First-principles data

Compound  Theory  Remark  Reaction energy (electronic) [eV]  Reaction free energy at 200 °C with each gas at 1 bar [eV]  Reaction free energy at 300 °C with each gas at 1 bar [eV]  Reaction free energy at 400 °C with each gas at 1 bar [eV]
overall reaction Ru(PF3)5(g) + 5 N2O(g) → Ru(s) + 5 POF3(g) + 5 N2(g)  rev-vdW-DF2  this method missed its lab check, putting depositions too far uphill  -12.93  -15.96  -16.53  -17.09
reaction MoH2(EtCp)2(g) + 4 H2(g) → Mo(s) + 7 C2H4(g)  r2SCAN+rVV10//rev-vdW-DF2  this method missed its lab check, putting depositions too far uphill  2.62  0.65  0.15  -0.32